Within r2SCAN+D4, Mg4Zn2S4TeSe (Cm) (remark: doubtful: it includes the strain energy of another functional's geometry) is found to have an energy of mixing from Mg2ZnS2Se and Mg2ZnS2Te in the Cmc21 structure of 4.622 meV/atom.